Simulation summary

With HSE06 ΔSCF on r2SCAN+rVV10 geometries, we obtain for a surface Al atom (bonded to F, H and 4 O; 1.8 Å below the adsorbate-free surface's top heavy atom) beside intact adsorbed SiHMe3 on amorphous Al₂O₃ bearing 7.2 fluorine atoms per square nanometer (coverage 0.90 per nm²) (remark: its lab check passed, but had no case like this; one small patch, and a learned potential made the glass; the surface is metastable, as it has a lower form) an Al 2p3/2 BE shift from the substrate signal of 0.47 eV.

Calculations on a surface Al atom (bonded to 3 N, and to I of the adsorbate; 0.1 Å below the adsorbate-free surface's top heavy atom) beside reacted SiH2I2 (split into H2ISi (on Al and N) and I (on Al)) on clean (101̄0)-oriented AlN surface (coverage 1.08 per nm²) with r2SCAN ΔSCF on r2SCAN+rVV10 geometries (remark: its lab check passed, but had no case like this; other products may be lower) yield an Al 2p3/2 BE shift from the substrate signal of 0.26 eV, an initial-state component of the Al 2p3/2 binding energy shift with respect to the substrate line of 0.28 eV and an Al 2p3/2 final-state shift vs. the substrate line of -0.02 eV.